Formula & Symmetry & Theory & Remark & Result \\
\hline
rubidium magnesium indium arsenide (RbMgInAs$_2$) & C2/m, no. 12 & r2SCAN+rVV10 & - & conduction-band effective mass along b 0.10 m0; effective electron mass at 5° to the [101] direction 0.22 m0; effective electron mass at 14° to the [10$\bar{1}$] direction 0.27 m0 \\
copper manganese fluoride (CuMnF$_6$) & P$\bar{1}$, no. 2 & r2SCAN with spin–orbit coupling & - & orbital moment μ$_L$ of Cu for spins parallel to [−0.43 0.59 1] 0.008 μB; orbital moment μ$_L$ of Mn for spins parallel to [−0.43 0.59 1] -0.019 μB; orbital moment μ$_L$ of Cu for spins parallel to [1 0.14 0.82] 0.082 μB; orbital moment μ$_L$ of Mn for spins parallel to [1 0.14 0.82] -0.019 μB \\
Pa$_2$SbN$_2$ & I4/mmm, no. 139 & DFT-r2SCAN & - & formation energy -1.72 eV/atom \\
Ti4Mo3Cu & Pmmm & DFT-r2SCAN & - & Re(ε) at 633 nm -3.0; imaginary part of the dielectric function at 633 nm 24 \\
cesium indium niobium chloride (CsInNbCl$_6$) & C2/c, no. 15 & r2SCAN+rVV10 & - & formation energy -1.64 eV/atom \\
calcite-type ScBO3 & R-3c & DFT-r2SCAN & - & Pugh's ductility index (B/G) 2.05; longitudinal sound velocity 9.20 km s⁻¹; shear-wave speed c$_s$ 5.00 km s⁻¹; v$_m$ 5.58 km s⁻¹; Debye temperature T$_D$ 770 K; κ$_{min}$ 2.3 W/(m·K) \\
BaMgSnAs2 & Cmc21 & r2SCAN+rVV10 & - & mean net atomic charge of Ba from Bader analysis 1.36 e; mean net atomic charge of Mg from Bader analysis 1.60 e; mean net atomic charge of Sn from Bader analysis 0.35 e; mean net atomic charge of As from Bader analysis -1.65 e \\
Sc$_2$GeSe & Pmmn, no. 59 & DFT-r2SCAN & - & formation energy -1.42 eV/atom \\
KNaThCl6 & P-31c & r2SCAN+rVV10 & - & valence-band separation E$_{v1}$ − E$_{v2}$ 0.00 eV \\
silver cobalt fluoride (AgCo$_2$F$_6$) & P$\bar{1}$, no. 2 & r2SCAN+U shifted to the HSE06 gap & - & principal refractive index at 589 nm (axis inclined 42° to c) 0.76; principal refractive index at 589 nm (60° from b) 1.30; principal refractive index at 589 nm (43° from b) 2.39 \\
Zr$_4$Ti$_3$Co$_2$ intermetallic & C2/m, no. 12 & DFT-r2SCAN & - & ratio of absorption cross-section to particle volume for a small sphere suspended in water at wavelengths of 400 to 700 nm 13 μm²/μm³; ratio of absorption cross-section to particle volume for a small sphere suspended in water at wavelengths of 700 to 1350 nm 4.3 μm²/μm³ \\
thallium yttrium titanium sulfide (Tl$_2$Y$_2$TiS$_6$) & C2/m, no. 12 & r2SCAN+rVV10 & - & electron DOS effective mass 5.8 m0; CB effective density of states at 300 K 3.5e+20 cm⁻³; energy of the next conduction band above the lowest one 0.02 eV; effective mass (holes) 0.45 m0; m$_{dh}$* 0.58 m0; effective density of states in the valence band at 300 K 1.1e+19 cm⁻³ \\
strontium iridium gallium silicide (Sr$_2$Ir$_4$GaSi$_3$) & P$\bar{4}$m2, no. 115 & DFT-r2SCAN & - & interband contribution to ε$_2$ at 3 eV 11; interband contribution to ε$_2$ at 5 eV 5.2 \\
titanium copper hydride (Ti$_2$CuH$_2$) & I4/mmm, no. 139 & DFT-r2SCAN & - & Ti 3d orbital occupancy per atom 3.0; Ti 3d-band center vs. E$_F$ (occupied states) -2.28 eV; Cu 3d orbital occupancy per atom 9.6; Cu 3d-band center vs. E$_F$ (occupied states) -3.45 eV; H 1s orbital occupancy per atom 1.2; H 1s-band center vs. E$_F$ (occupied states) -6.57 eV \\
MgPd$_4$Ag intermetallic & Cmmm, no. 65 & DFT-r2SCAN & - & ⟨V$_{Bader}$⟩(Mg) 5.5 Å³; ⟨V$_{Bader}$⟩(Pd) 17.4 Å³; ⟨V$_{Bader}$⟩(Ag) 17.6 Å³ \\
Ca2Ni4Ge3P & P-4m2 & DFT-r2SCAN & - & ⟨V$_{Bader}$⟩(Ca) 12.8 Å³; ⟨V$_{Bader}$⟩(Ni) 14.5 Å³; ⟨V$_{Bader}$⟩(Ge) 18.6 Å³; ⟨V$_{Bader}$⟩(P) 18.2 Å³ \\
Ba$_2$AuZn$_3$In$_4$ intermetallic & P$\bar{4}$m2, no. 115 & DFT-r2SCAN & - & mean net atomic charge of Ba from Bader analysis 1.25 e; mean net atomic charge of Au from Bader analysis -1.00 e; mean net atomic charge of Zn from Bader analysis -0.32 e; mean net atomic charge of In from Bader analysis -0.14 e \\
lanthanum platinum phosphide (LaPtP) & P6$_3$/mmc, no. 194 & DFT-r2SCAN & - & orbital-resolved DOS at E$_F$ for La 5d (eV⁻¹ per La atom) 0.45; orbital-resolved DOS at E$_F$ for La 4f (eV⁻¹ per La atom) 0.047; orbital-resolved DOS at E$_F$ for Pt 5d (eV⁻¹ per Pt atom) 0.10; orbital-resolved DOS at E$_F$ for P 3p (eV⁻¹ per P atom) 0.12 \\
Rb$_2$Bi(ClO$_4$)$_5$ & P$\bar{1}$, no. 2 & DFT-r2SCAN & - & shear modulus 7.1 GPa; Young's modulus 18.5 GPa; Poisson's ratio ν 0.30; mass density 3.35 g cm⁻³; bulk modulus (K) 14.8 GPa; universal anisotropic index 0.83 \\
barium hafnium zirconium oxide (Ba$_3$HfZr$_2$O$_9$) & P$\bar{3}$m1, no. 164 & r2SCAN shifted to the HSE06 gap & - & long-wavelength refractive index 2.03; electronic contribution to the dielectric constant 4.11; index of refraction at 589 nm 2.07; birefringence Δn at long wavelengths 0.000; birefringence at a wavelength of 589 nm 0.000; V-number 38 \\
tungsten boride (WB$_2$) & Pmmn, no. 59 & DFT-r2SCAN & - & mean net atomic charge of W from Bader analysis 1.01 e; mean net atomic charge of B from Bader analysis -0.50 e \\
C$_{10}$H$_{24}$Cl$_4$CuN$_4$S$_2$ & P$\bar{1}$, no. 2 & r2SCAN+rVV10 & - & N–H nearest-neighbor distance 1.01 Å; H–C nearest-neighbor distance 1.09 Å; N–C nearest-neighbor distance 1.32 Å; C–S nearest-neighbor distance 1.73 Å; Cu–Cl nearest-neighbor distance 2.26 Å; H–Cl nearest-neighbor distance 2.28 Å \\
Sr9As4S15 & R3m & r2SCAN+rVV10 shifted to the HSE06 gap & - & direct absorption onset at α = 1 μm⁻¹ 2.98 eV; calculated optical absorption onset relative to E$_g$ 0.20 eV; direct absorption onset at α = 10 μm⁻¹ 3.29 eV; coefficient of direct absorption for 589 nm light 0.00 per μm; maximum theoretical PV efficiency for a 0.5-micrometer-thick absorber (direct absorption only) 4.5 % \\
C$_6$H$_4$N$_2$O$_6$ & P2$_1$/c, no. 14 & r2SCAN+rVV10 & - & H–O nearest-neighbor distance 0.99 Å; C–H nearest-neighbor distance 1.08 Å; O–N nearest-neighbor distance 1.22 Å; C–O nearest-neighbor distance 1.32 Å; smallest carbon–carbon separation d$_{min}$ 1.38 Å \\
Y$_5$Ir intermetallic & C2/m, no. 12 & DFT-r2SCAN & - & ρλ product along the least favorable axis 51.9 ×10⁻¹⁶ Ω m² \\
MgRh$_4$ intermetallic & I4/m, no. 87 & DFT-r2SCAN & - & plasma energy 3.53 eV; root-mean-square Fermi velocity 2.68 ×10⁵ m/s; resistivity–mean free path product (ρλ) 12.3 ×10⁻¹⁶ Ω m²; lowest plasma frequency ω$_p$ 3.36 eV; maximum Drude plasma frequency 3.86 eV; best-axis ρλ 10.3 ×10⁻¹⁶ Ω m² \\
Au$_4$In$_2$Ga intermetallic & Cmcm, no. 63 & DFT-r2SCAN & - & Au–Ga nearest-neighbor distance 2.57 Å; smallest gold–gold separation d$_{min}$ 2.71 Å; Au–In nearest-neighbor distance 2.75 Å \\
Sc5Sn3 & P63/mcm & DFT-r2SCAN & - & 11 component of the elastic stiffness tensor in Voigt notation 167 GPa; 12 component of the elastic stiffness tensor in Voigt notation 53.4 GPa; 13 component of the elastic stiffness tensor in Voigt notation 32.3 GPa; 33 component of the elastic stiffness tensor in Voigt notation 134 GPa; 44 component of the elastic stiffness tensor in Voigt notation 53.7 GPa \\
lithium samarium iron oxide (LiSm$_2$FeO$_6$) & R$\bar{3}$, no. 148 & r2SCAN+U & - & non-4f contribution to the total magnetic moment 0.00 μB per formula unit \\
Ra$_2$Cu$_2$AmNbO$_8$ & P4/mmm, no. 123 & r2SCAN+U & - & formation energy -2.54 eV/atom \\
strontium palladium gallium silicide (Sr$_2$Pd$_4$Ga$_3$Si) & P$\bar{4}$m2, no. 115 & DFT-r2SCAN & metallic, and in good metals electrons carry most of the heat & Pugh's ductility index (B/G) 4.04; longitudinal sound velocity 4.11 km s⁻¹; shear-wave speed c$_s$ 1.77 km s⁻¹; v$_m$ 2.00 km s⁻¹; Debye temperature T$_D$ 221 K; κ$_{min}$ 0.59 W/(m·K) \\
CuCoP2O7 & P1 & r2SCAN+U & - & calculated E$_g$^dir 1.33 eV \\